Simulation summary

Task: estimate the PBEsol on HSE06 geometries result for manganese substituting for zirconium in monoclinic ZrO2 [P2_1/c, No. 14] (charge -1, spin 2, about C1 symmetry, nucleus: Zr with 7 O at 2.05 to 2.28 Å, 3.13 Å from the atom with the most spin) (remark: hardly checked against measurements for such a metal; the isotropic part lacks core polarization).
Answer: Zr-91 spin-dipolar hyperfine constant A_dip (A∥ = A_iso + 2A_dip) -0.49 MHz